Computed values

* monoclinic hafnium(IV) oxide, v_{Hf} defect, in the q = -4 charge state: r2SCAN meta-GGA (remark: such values missed their lab check, which had only other elements; the frozen core may make Hf's shifts 10 to 20% too large) initial-state Hf 4f binding-energy shift from the perfect crystal (one atom 3.1 Å from the defect's centre) -1.20 eV, initial-state Hf 4f binding-energy shift from the perfect crystal (one atom 3.3 Å from the defect's centre, the lower in value of 2 sorts there) -1.04 eV, initial-state Hf 4f binding-energy shift from the perfect crystal (one atom 3.3 Å from the defect's centre, the higher in value of 2 sorts there) -0.89 eV, initial-state Hf 4f binding-energy shift from the perfect crystal (one atom 3.4 Å from the defect's centre, the lower in value of 2 sorts there) -1.08 eV, initial-state Hf 4f binding-energy shift from the perfect crystal (mean over 2 atoms 3.4 Å from the defect's centre, the higher in value of 2 sorts there) -0.88 eV, initial-state Hf 4f binding-energy shift from the perfect crystal (one atom 3.5 Å from the defect's centre) -0.88 eV
* an isolated pair of neutral Ta and Bi atoms, lowest electronic state found, head-on collision, by centre-of-mass energy: scalar-relativistic CCSD(T) (remark: not checked against measurements; lacks spin-orbit coupling, which matters here) distance of closest approach (at 1 eV) 2.082 Å, distance of closest approach (at 3 eV) 2.002 Å, distance of closest approach (at 10 eV) 1.830 Å, distance of closest approach (at 30 eV) 1.595 Å, distance of closest approach (at 100 eV) 1.301 Å
* HCl-induced splitting of Si(GeH₃)(OH)₂-GeH₃ (SiGe model cluster) at its Si–Ge bond under aqueous conditions, with 3 extra waters treated explicitly, 1 mol L⁻¹ preassembled etchant, direct pathway involving no adduct: ωB97M-V/C-PCM//B3LYP-D4 (remark: this method missed its lab check; the change with temperature is unreliable; ωB97M-V's barriers for Ge and SiGe are far above those from measured etch rates) log10 of the Eyring rate per bond in s⁻¹ (80 °C, 1 mol/L of preassociated etchant) -3.9
* Ta(NH₃)Cl₂ on N-terminated ε-TaN(101̄1): rev-vdW-DF2 net Bader charge on the adsorbate 0.59 e, work function change on adsorption (one adsorbate per 1.12 nm²) -0.25 eV, highest harmonic wavenumber of the adsorbate 3436 cm-1
* gas-phase reaction LaCl3(NH2Me) → LaCl3 + MeNH2: a collision-limit estimate on r2SCAN-D4//PBE0-D3(BJ) (remark: not checked against measurements) log10 of an upper bound on the high-pressure rate constant in s⁻¹ (200 °C) 4.4, log10 of an upper bound on the high-pressure rate constant in s⁻¹ (300 °C) 6.8, log10 of an upper bound on the high-pressure rate constant in s⁻¹ (400 °C) 8.5
* molecular O₂ at an interstitial site in a-InGaZnO₄ with a reduced density of 4.75 g/cm³, adjacent to a void, where the charge 0 state is a triplet O₂ molecule with no metal bound to either O: r2SCAN meta-GGA (remark: a learned potential made the glass; not checked against measurements, and a related check on crystals missed; one site in one model; in a larger cell the conduction band may take its electrons) transition level below conduction band (0/-2) 0.13 eV, transition level below conduction band (-1/-2) -0.03 eV
* H₃PO₄-assisted hydrolysis of the Si–N bond in the silicon nitride cluster model Si(NH₂)₂(OH)-N(SiH₃)₂ in aqueous solution, associative attack at 1 molar etchant, with 3 more water molecules included explicitly: ωB97M-V/SMD//B3LYP-D4 (remark: this method missed its lab check; in ωB97M-V/SMD it lies below a neighboring minimum, so is no barrier from that side) Gibbs energy of the fourth transition state relative to the separated reactants (H transfer, 25 °C) -54.2 kJ/mol, Gibbs energy of the seventh transition state relative to the separated reactants (H transfer, 25 °C) -5.8 kJ/mol
* amorphous Al₂O₃ with 7.2 OH per 100 Å² of surface, reaction O-H* + AlMe3 → O-AlMe2* + CH4 (AlMe3 = trimethylaluminium), 1.11 nm² supercell, gas pressure 10 Pa: transition-state theory on HSE06-D3(BJ)//r2SCAN+rVV10 (remark: not checked against measurements; one patch of a glass that a learned potential made; the slab has a lower form) Arrhenius activation energy of desorption of the gaseous product (250 °C) 0.12 eV, log10 of the rate constant of desorption of the gaseous product in s⁻¹ (250 °C) 11.9